Calculated properties

* Au2InMg (Pmmn): DFT-r2SCAN mean atoms-in-molecules (AIM) basin volume for Mg 5.9 Å3, mean atoms-in-molecules (AIM) basin volume for Au 25.2 Å3, mean atoms-in-molecules (AIM) basin volume for In 18.1 Å3
* La7N2Sn3 (Cmmm): DFT-r2SCAN number of electrons in occupied 5d states per La atom 1.9, mean energy of the filled lanthanum 5d states measured from the Fermi level -2.01 eV, number of electrons in occupied 4f states per La atom 0.2, mean energy of the filled lanthanum 4f states measured from the Fermi level -1.83 eV, number of electrons in occupied 5s states per Sn atom 1.4, mean energy of the filled tin 5s states measured from the Fermi level -7.09 eV
* Mg2Zn3Ga2 (C2/m): DFT-r2SCAN (remark: metallic, and in good metals electrons carry most of the heat) K/μ 2.61, longitudinal sound velocity 4.31 km s⁻¹, S-wave velocity VS 2.17 km s⁻¹, mean sound velocity vm 2.44 km s⁻¹, Debye temperature (ΘD) 280 K, minimum phonon thermal conductivity 0.72 W m⁻¹ K⁻¹
* Ge6Ir7Sc4 (Im-3m): DFT-r2SCAN real part of the dielectric constant at a wavelength of 633 nm 22, imaginary part of the dielectric function at 633 nm 16
* ZrZn7 (P4/mmm): DFT-r2SCAN imaginary part of the dielectric constant due to interband transitions at 0.5 eV 31, imaginary part of the dielectric constant due to interband transitions at 0.75 eV 24, imaginary part of the dielectric constant due to interband transitions at 1 eV 22, imaginary part of the dielectric constant due to interband transitions at 1.25 eV 26, imaginary part of the dielectric constant due to interband transitions at 1.5 eV 28, imaginary part of the dielectric constant due to interband transitions at 2 eV 35
* Al3Au2CuZr3 (P-62m): DFT-r2SCAN total DOS at the Fermi energy calculated with SOC 0.37 per eV per atom
* AlFO4Se (C2/c): DFT-r2SCAN electron mass parallel to the b-axis 0.52 m₀, effective mass of electrons at an angle of 7° to the normal of the (100) plane 0.61 m₀, effective electron mass at 7° to the c direction 0.67 m₀
* AlInS2 (C2/m): r²SCAN+rVV10 electron effective mass 0.29 m₀
* Li4O6TeZn (C2): DFT-r2SCAN dNN(Te–O) 1.93 angstrom, dNN(Li–O) 2.08 angstrom, dNN(Zn–O) 2.08 angstrom
* Br14Mn3Rb6 (P3): r²SCAN+U+rVV10 Mn-3d N(EF) per eV per Mn atom 0.46, Br-4p N(EF) per eV per Br atom 0.34
* CoSiV2 (Ama2): DFT-r2SCAN formation energy per atom -0.40 eV/atom
* Am2BrO2 (C2/m): DFT-r2SCAN mean atoms-in-molecules (AIM) basin volume for Am 21.3 Å3, mean atoms-in-molecules (AIM) basin volume for O 14.0 Å3, mean atoms-in-molecules (AIM) basin volume for Br 34.5 Å3